According to r2SCAN meta-GGA, NbCuNi6 [Cmmm] (-2% biaxial strain in the (001) plane) has a unit-cell parameter a of 4.997 Å, a length of lattice vector b of 6.863 Å, a c lattice constant of 5.206 Å, a D$_{calc}$ of 9.461 g/cm³, a mean nearest-neighbour (NN) spacing of 2.472 Å and a shortest bond length from Nb to its first coordination sphere of 2.498 Å.

At the HSE06 hybrid DFT level, Li2Nb2Se3S [P3m1] (+3% uniaxial strain along [11-20]) shows a unit-cell parameter a of 3.461 Å, a c lattice constant of 13.31 Å, a D$_{calc}$ of 5.539 g/cm³, a mean nearest-neighbour (NN) spacing of 2.567 Å, a shortest bond length from Nb to its first coordination sphere of 2.503 Å and a longest Nb–X distance (X = first-shell neighbor) of 2.619 Å.